Computed values

| compound | method | remark | barrier height for holes going from the film to the substrate [eV] | barrier height for electrons going from the substrate to the film [eV] | observed |
|---|---|---|---|---|---|
| Er2O2Se(0001) [P-3m1] on Si(111) [Fd-3m], lattice match 2 | r²SCAN+rVV10 with HSE06 band edges | 4f levels left out | -1.71 | 0.150 | - |
| HfO2(100) [P42/nmc] on ZnO(11-20) [P63mc], lattice match 2 | r²SCAN+rVV10 with HSE06 band edges | - | -0.423 | 3.36 | the interface of HfO2 with ZnO: conduction band offset 2.29 eV (HfO2's edge is the higher) |
| AgTaF6(001) [P42/mcm] on Bi12GeO20(100) [I23] | r²SCAN+rVV10 with HSE06 band edges | - | -1.01 | 0.821 | - |
| BeSe(111)A [F-43m] on Ge(111) [Fd-3m], lattice match 4 | r²SCAN+rVV10 with HSE06 band edges | - | -1.47 | 1.20 | - |
| CdF2(110) [Fm-3m] on CuInS2(110) [I-42d] | r²SCAN+rVV10 with HSE06 band edges | - | -4.04 | -0.00444 | - |
| P63/m Ca5P3O12F(11-20) on P-1 HfZrO4(101) [baddeleyite (-101)] | r²SCAN+rVV10 with HSE06 band edges | - | -0.554 | 1.62 | - |
| F-43m SiGe(110) on R-3m KNdTe2(10-14) | r²SCAN+rVV10 with HSE06 band edges | 4f levels left out | 0.422 | -0.159 | - |
| GaN(110) [F-43m] on CaZrO3(100) [Pnma] | r²SCAN+rVV10 with HSE06 band edges | - | 1.67 | -0.956 | - |